Compound & Symmetry & Theory & Remark & net magnetic moment μ [μB per atom] \\
\hline
ScWGe2 & Immm & r²SCAN & - & 0.00 \\
KLiLa5MoTc4O18 & P1 & HSE06 & - & 0.10 \\
Cd2Cr4TeS7 & R3m & r²SCAN & - & 0.86 \\
CaCo3Cu5 & P6/mmm & r²SCAN & the magnetic order is undecided & 0.63 \\
Cu3InAlBi3 & P2_1/c & r2SCAN+rVV10 & - & 0.00 \\
full-Heusler Ba2AuSb & - & r2SCAN+rVV10 & - & 0.00 \\
Zr3O7 & P2_1/c & r2SCAN+rVV10 & - & 0.00 \\
Ta2Co3Ni & R-3m & r²SCAN & - & 0.88 \\
CuGaGeP3 & P2 & r2SCAN+rVV10 & - & 0.00 \\
Hf2VN4 & P4/nmm & r²SCAN & - & 0.00 \\
NiCu4P2 & Ibam & r2SCAN+rVV10 & - & 0.00 \\
BaCoPtO4 & P1 & r2SCAN+U & - & 0.00 \\
Co6AlGe & P4/mmm & r²SCAN & - & 1.15 \\
Cs4Cu3AuTe14Se2 & P1 & r2SCAN+rVV10 & - & 0.00 \\
Co3In3P4 & Fm-3m & r2SCAN+rVV10 & - & 0.00 \\
Au5SbS4 & Cc & r2SCAN+rVV10 & - & 0.00 \\
PrScSiO5 & P-1 & r²SCAN & 4f moments left out & 0.00 \\
MnTc3O8 & C222 & r²SCAN & the magnetic order is undecided & 0.50 \\
P2O5 & C2/c & r²SCAN & - & 0.00 \\
Mg3As2 & P63/mmc & r2SCAN+rVV10 & - & 0.00 \\
KP & P2_12_12_1 & r2SCAN+rVV10 & - & 0.00 \\
YCu3O3 & P2/c & HSE06 & - & 0.00 \\
BaTi4Cu2 & P6_3/mmc & r²SCAN & - & 0.00 \\
BaGa4C5 & P-1 & r2SCAN+rVV10 & - & 0.00 \\